Simulation summary

gas-phase reaction Al(dmamp)3 → Al(dmamp)2 + dmamp, dmamp: 1-dimethylamino-2-methyl-2-propoxo by PBE0-D3(BJ) (remark: not checked against measurements) → bond-breaking enthalpy at 298 K 469.2 kJ mol⁻¹, entropy change of the reaction at 298 K and 1 bar 227 J/(mol K)
bare AlN (10-10) substrate, C atom (bonded to 3 H and Si; C-Si 1.85 Å) of intact adsorbed SiMe2(NMe2)2, surface concentration Γ = 1.08 nm⁻² by HSE06 ΔSCF on r2SCAN+rVV10 geometries (remark: its lab check passed, but had no case like this; at best metastable, as a reacted form is lower) → E$_{B}$(C 1s) (adsorbate-free surface E$_{vac}$ = 0, calibrated to one experimental line) 290.00 eV
gaseous CH3 by PBE0-D3(BJ) → dipole moment 0.00 D, highest occupied molecular orbital eigenvalue, ε$_{HOMO}$ -6.82 eV, calculated E$_{gap}$ (HOMO-LUMO) 5.20 eV, ZPE 78.2 kJ mol⁻¹, S°(298 K) 195 J/(mol K), harmonic IR peak position of the most intense band 525 cm⁻¹
wurtzite-type GaN with boron substituted on 8.33% of the cation sites, (0001)-oriented film at -2% biaxial strain, single Ga$_{44}$B$_{4}$N$_{48}$ special quasirandom structure by r²SCAN (remark: not checked against measurements) → a 3.069 Å, c-axis length 5.154 Å
α-cristobalite SiO2(101) with 4.9 Cl per nm² by HSE06//r2SCAN+rVV10 (remark: a thin slab's edges, which may be those of its other face) → E$_{VBM}$ vs. vacuum level -9.26 eV, conduction band edge position with respect to the vacuum level -1.52 eV
Ru(EtCp)2 adsorbed on a free monolayer of MoS2, adsorbed without dissociation, 0.72/nm² by r2SCAN+rVV10 (remark: not checked against measurements) → electronic adsorption energy ΔE$_{ads}$, exothermic negative -0.71 eV
Al(N(CH3)2)2(CH3) adsorbed on Al-terminated γ-TiAl(110) by rev-vdW-DF2 → change in zero-point vibrational energy (ZPVE) upon adsorption 0.06 eV, net Bader charge of the adsorbate -0.89 e, adsorption-induced work function change at a coverage of one adsorbate per 1.37 nm² -0.56 eV, highest harmonic wavenumber of the adsorbate 3007 cm⁻¹
amorphous WO$_{3}$ with 4.1 OH/nm² (model of the native oxide on W), reaction [C4H12NSi]H* + Ru(EtCp)2 → [C4H12NSi]Ru(EtCp)* + EtCpH (Ru(EtCp)2 = bis(ethylcyclopentadienyl)ruthenium) at a full inhibitor layer of bis(dimethylamino)dimethylsilane (bound by SiMe2(NMe2)2 + 2 H* → SiC4H13N* + C2H7N; 2.0 per nm²), 1.46 nm² supercell, gas pressure 10 Pa by transition-state theory on r2SCAN+rVV10 (remark: not checked against measurements; a structure isn't fully relaxed; from a constrained structure, not a true saddle; one patch of a glass that a learned potential made; with estimated vibrations) → Arrhenius activation energy at 250 °C, relative to the adsorbed state 4.81 eV, log10 of the attempt frequency for reaction from the adsorbed state in s⁻¹ at 250 °C 13.2, decadic logarithm of the rate coefficient in s⁻¹ for reaction out of the adsorbed state at 250 °C -33.2, log10 of the reactive sticking coefficient at 250 °C -44.7
bare W(110) slab, trichloro(cyclopentadienyl)hafnium adsorbed on a full inhibitor layer of acetylacetone (enol) (bound by Hacac → C5H7O2* + ½ H2; 2.7 per nm²), simulation cell cross-section 1.48 nm² by r2SCAN+rVV10 (remark: not checked against measurements) → E$_{ads}$ of the molecule (negative = bound) -0.57 eV
RhAl [Pm-3m], N interstitial, N at its most stable position, relative to N$_{2}$ gas by r2SCAN+rVV10 on rescaled r2SCAN geometries (remark: not checked against measurements) → energy of solution ΔE$_{sol}$ (ZPE not included) 2.88 eV, energy of solution corrected for zero-point vibrations using r2SCAN frequencies 2.90 eV
gas-phase reaction SiCl3(StBu) → SiCl3 + StBu by a collision-limit estimate on PBE0-D3(BJ) (remark: not checked against measurements) → log10 of the upper limit to the high-pressure-limit rate constant (s⁻¹) at 200 °C -19.3, log10 of the upper limit to the high-pressure-limit rate constant (s⁻¹) at 300 °C -12.5, log10 of the upper limit to the high-pressure-limit rate constant (s⁻¹) at 400 °C -7.8
low-density a-InGaZnO$_{4}$ (ρ = 5.53 g/cm³), O atom (bonded to 2 In and 1 Zn; 3.87 Å from the defect) at an O vacancy (charge 0; the missing O was bonded to 3 In; nearest metals In at 1.8 Å, In at 2.3 Å, In at 2.3 Å, Ga at 3.6 Å and Zn at 3.6 Å) by r²SCAN (remark: such values missed their lab check; a learned potential made the glass) → oxygen-17 quadrupolar coupling C_Q 3.69 MHz, asymmetry parameter of the nuclear quadrupole interaction 0.77
CH$_{3}$NH on the Ru/Si-terminated CsCl-type RuSi(110) surface by RPBE//rev-vdW-DF2 (remark: the same calculation in rev-vdW-DF2 missed its lab check) → E$_{f}$ [CH$_{4}$(g)/NH$_{3}$(g)/H$_{2}$(g) reference] 1.35 eV
beryllium-doped Hf$_{0.5}$Zr$_{0.5}$O$_{2}$ in the polar Pca2_1 phase, Be on 9.38% of cation sites with compensating V_O on 4.69% of O sites, relaxed lattice parameters and positions (zero stress), one Zr$_{15}$Hf$_{14}$Be$_{3}$O$_{61}$ SQS, no configurational averaging by HSE → ε$_{r}$^S (static, mean) 21.8, static dielectric constant along the long a axis at fixed strain 20.5, static dielectric constant along b at fixed strain 21.6, κ along the polar axis c (static, fixed strain) 23.2
second transition state for Al–O bond breaking in Al$_{2}$O$_{3}$ wet etching by aqueous F⁻ (cluster model Al(OH)F(H$_{2}$O)-OAl(OH)$_{2}$(H$_{2}$O)), 3 further explicit waters, etchant at 1 mol/L, a path on which the metal first binds the new group; at this point: Al-O breaks by ωB97M-V/SMD//B3LYP-D4 → Al-O Wiberg bond order (bond to the leaving group) 0.12, net atomic charge of the aluminum centre from intrinsic atomic orbitals 1.56 e, partial charge on the leaving oxygen from intrinsic atomic orbital analysis -0.93 e
gas-phase dissociation Sn(NEtMe)3⁻ → Sn(NEtMe)2⁻ + NEtMe by ωB97M-V//ωB97X-D3(BJ) (remark: not checked against measurements) → 0 K dissociation energy 2.63 eV